Within LDA, polar Pca2₁ HfO2 containing Gd on 12.5% of cation sites together with compensating O-site vacancies on 3.12% of O sites (film orientation (111), biaxial strain -2%, alloy model: one Hf28Gd4O62 SQS, domain state: single, tensor axes: 1 = long axis, 3 = P direction from the fluorite reference) (remark: not checked against measurements) is found to have a d33,f along the film normal of -1.99 pm/V.
Within r2SCAN, polar Pca2₁ ZrO2 containing La on 6.25% of cation sites together with compensating O-site vacancies on 1.56% of O sites (stress-free, one SQS (Zr30La2O63), homogeneous switching, polar layers become spacers and spacers become polar) (remark: the same calculation in r2SCAN+rVV10 missed its lab check; real films switch at far lower fields) is found to have a homogeneous-switching coercive field from the path's steepest slope, forward of 7.7 MV/cm and an intrinsic coercive field from the maximum slope of the switching path, backward of 2.8 MV/cm.
Ag at the Σ9 (221)[1-10] symmetric tilt boundary in face-centred cubic Cu (occupying Cu lattice sites, 1.3 solutes per nm²) was studied in r2SCAN, where its minimum Ag–Cu separation equals 2.45 Å, its Bader partial charge on the Ag solute equals -0.09 e and its change in grain boundary normal expansion with respect to the clean boundary equals 0.04 Å.
One He atom in amorphous-phase TiO2 (at one cell's limiting aperture, a ring window of 5 Ti and 5 O atoms, centered 1.73 Å from the closest atom of the undeformed glass, nearest contact He–O 2.04 Å) was studied in transition-state theory on r²SCAN+rVV10 (remark: not checked against measurements; a learned potential made the glass; uncertain by an order of magnitude or more; a real film may be far more permeable), where its decimal logarithm of the permeability P (mol m⁻¹ s⁻¹ Pa⁻¹) of that simulation cell in the dilute-gas limit at 25 °C equals -35.1, its decimal logarithm of the permeability P (mol m⁻¹ s⁻¹ Pa⁻¹) of that simulation cell in the dilute-gas limit at 200 °C equals -27.0 and its decimal logarithm of the permeability P (mol m⁻¹ s⁻¹ Pa⁻¹) of that simulation cell in the dilute-gas limit at 400 °C equals -22.9.
Within HSE06 on r²SCAN geometries, 4H-SiC (P63mc) with Ga on 2.78% of the Si sites (1.3×10²¹ cm⁻³) (periodic array of neutral dopants, site beside 4 C (hexagonal), at the undoped r2SCAN lattice, site symmetry 3m, no spin-orbit coupling) (remark: not checked against measurements; another form is close in energy, and other methods may prefer it) is found to have a host-core-aligned shift of the valence band maximum (VBM) with doping of 0.239 eV, an unfolded spectral weight of the valence band maximum of 79 %, a Ga contribution to the valence band maximum of 5.9 %, a ΔEC on doping (host-core aligned) of 0.094 eV, a band-unfolding weight of the CBM state of 98 % and a projection of the CBM state onto Ga of 0.9 %.
Within LDA on r²SCAN+rVV10 geometries, a short-circuited SrRuO3/BaTiO3/SrRuO3 (001) capacitor with a tetragonal P4mm film and SrO-terminated electrodes (17 cation planes thick, ending in TiO2, cubic perovskite SrRuO3 strained to fit the film, abrupt single-domain model, with Zr in place of all the outermost cations at its top interface, at the bottom electrode) (remark: the same calculation in r2SCAN+rVV10 missed its lab check; a band edge is near the Fermi level in r2SCAN+rVV10, so carriers may spill into the film; includes any change in the interface's bonding) is found to have a Φn(P away from electrode) − Φn(P toward electrode) of 0.83 eV.
Hf(NEtMe)4 adsorbed on bare Si(100), with buckled dimers (p(2×2)) (molecular adsorbate, areal density 0.42 nm⁻²) was studied in r²SCAN+rVV10, where its substrate deformation energy E_def,sub equals 0.95 eV, its E_def(adsorbate) equals 2.93 eV, its interaction energy (E_int) of the distorted fragments, adsorbate and surface equals -8.02 eV and its Ec^nl contribution to E_ads equals -0.97 eV.
Within PBE0-D3(BJ)/SMD//B3LYP-D4, the aqueous cleavage of the Sn-O bond of Sn(OH)3-OSn(OH)3 (a cluster model of SnO2) by HF2⁻ (no further explicit waters, etchant at 1 mol/L, a path on which the metal first binds the new group) (remark: this method missed its lab check; the change with temperature is unreliable; the metal has fewer neighbors than in many solids, so may react far more easily than its film; the metal may hold too few waters; with so few waters the separated reactants lie too high, so the etchant seems too reactive; ωB97M-V's barriers on metals are below measured ones; forms with a further bridge, which can be much lower, were left out) is found to have a log₁₀(k_TST/s⁻¹) per bond (80 °C, [etchant] = 1 M) of -1.1.